Simulation summary

PBEsol gives B2 ZnTi (No. 221) a ΔE_f of -0.21 eV per atom.
r2SCAN+rVV10 gives ScAg2SbO5 (No. 143) a ΔE_f of -1.76 eV per atom.
r2SCAN+rVV10 predicts that CsCdAs (P-6m2) (no spin) has a ΔE_f of -0.53 eV per atom.
HSE06 gives RuLu2O5 (No. 14) a ΔE_f of -2.68 eV per atom.
r2SCAN+U gives MoNiO3 (No. 62) a ΔE_f of -1.59 eV per atom.
r2SCAN+rVV10 gives Sn3GaAs5 (No. 156) a ΔE_f of -0.14 eV per atom.
r²SCAN predicts that BaZrS3 (Cmcm) has a ΔE_f of -2.11 eV per atom.
r²SCAN predicts that NbZrGe (No. 139) has a ΔE_f of -0.78 eV per atom.
r²SCAN gives Nb7Ge3 (No. 62) a ΔE_f of -0.46 eV per atom.
r2SCAN+U+rVV10 gives CuCoO5As (No. 2) a ΔE_f of -1.18 eV per atom.
r²SCAN gives Pd3La2Ge (No. 166) a ΔE_f of -0.81 eV per atom.
r2SCAN+rVV10 predicts that AcSbS3 (No. 15) has a ΔE_f of -1.44 eV per atom.
r²SCAN predicts that Sn3Nb2Zr3 (No. 87) has a ΔE_f of -0.40 eV per atom.
r2SCAN+rVV10 gives Pb3S (I4/mmm) a ΔE_f of -0.12 eV per atom.
r²SCAN gives Sn3Co2Mn (No. 65) a ΔE_f of -0.01 eV per atom.
r2SCAN+rVV10 predicts that HfGe4Bi5 (No. 25) has a ΔE_f of 0.03 eV per atom.